First-principles data

Q: What does DFT-r2SCAN give for the 99Ru Mössbauer spectrum of CaRuSn2 in Cmcm?
A: The isomer shift (IS) at the Ru site relative to Ru metal is -0.45 mm/s, the e²qQ for Ru is -0.15 mm/s, the EFG V_zz (Ru) is -1.95 ×10²¹ V/m² and the η_Q(Ru) is 0.32.

Task: estimate the DFT-r2SCAN result for Rb2AgHg in P21/m.
Answer: mean atomic volume 41.8 Å³/atom

Q: What does DFT-r2SCAN give for Mg1 Ni1 Pt2 in #65?
A: The total magnetic moment per atom is 0.28 Bohr magnetons per atom.

Q: What does r2SCAN+rVV10 give for Br3 K1 Li1 Tl1 in #11?
A: The mean net atomic charge of K from Bader analysis is 0.85 e, the mean net atomic charge of Li from Bader analysis is 0.89 e, the mean net atomic charge of Tl from Bader analysis is 0.67 e and the mean net atomic charge of Br from Bader analysis is -0.80 e.

Task: estimate the r2SCAN+rVV10 result for CsPb2PuBr8 in P2/m.
Answer: hole effective mass m_h* at 16° from [001] 44 m_0

Task: estimate the DFT-r2SCAN result for Cr2 Ga1 Ni9 in #123.
Answer: gallium 4p occupation number per atom 2.6 and mean energy of the filled gallium 4p states measured from the Fermi level -4.41 eV

Task: estimate the DFT-r2SCAN result for dimolybdenum nitride (Mo2N) in #166.
Answer: mean Mo Bader volume 13.5 Å3 and mean N Bader volume 8.8 Å3

Q: What does DFT-r2SCAN give for SrSnB2S6 in R-3?
A: The hull distance is 85 meV per atom, the cohesive energy per atom is 4.35 eV/atom, the density is 3.08 g/cm³ and the E_form (SOC) is -0.831 eV/atom.

Task: estimate the DFT-r2SCAN result for MgIn4Ga4 in I4/mmm.
Answer: partial DOS of In 5s states at E_F per eV and In atom 0.13, partial DOS of In 5p states at E_F per eV and In atom 0.24, partial DOS of Ga 4s states at E_F per eV and Ga atom 0.11 and partial DOS of Ga 4p states at E_F per eV and Ga atom 0.27

Task: estimate the DFT-r2SCAN result for Ir2 Sn1 Y2 in #71.
Answer: CIE L* 71, colour parameter a* 3, colour coordinate b* -1 and C* (CIELAB color) 3

Q: What does r2SCAN+rVV10 give for C18H30N12NiO8S6 in #2?
A: The O–H nearest-neighbor distance is 0.97 Å, the N–H nearest-neighbor distance is 1.01 Å, the C–H nearest-neighbor distance is 1.08 Å, the C–N nearest-neighbor distance is 1.29 Å, the shortest C–C distance is 1.38 Å and the O–S nearest-neighbor distance is 1.46 Å.

Task: estimate the DFT-r2SCAN result for Al6 Cu6 Mg1 in #71.
Answer: worst-axis ρ_0λ 14.8 ×10⁻¹⁶ Ω m²

Task: estimate the DFT-r2SCAN result for Ba2 Be1 O3 in #64.
Answer: Be–O nearest-neighbor distance 1.68 Å and Ba–O nearest-neighbor distance 2.67 Å

Q: What does DFT-r2SCAN give for Bi4Au3O12 in Im-3 (remark: metallic, and in good metals electrons carry most of the heat)?
A: The K/μ is 2.56, the longitudinal wave velocity is 4.73 km s⁻¹, the transverse speed of sound is 2.40 km s⁻¹, the mean sound velocity v_m is 2.69 km s⁻¹, the θ_Debye is 325 K and the minimum phonon thermal conductivity is 0.87 W/m·K.

Q: What does DFT-r2SCAN give for Cu2 In3 Ni1 Sc2 Zr1 in #38?
A: The CIE L* is 78, the colour parameter a* is 2, the colour coordinate b* is 5 and the C* (CIELAB color) is 6.

Q: What does DFT-r2SCAN give for TaMnFeIr in F-43m?
A: The mean Ta Bader volume is 13.0 Å3, the mean Mn Bader volume is 10.6 Å3, the mean Fe Bader volume is 12.7 Å3 and the mean Ir Bader volume is 20.7 Å3.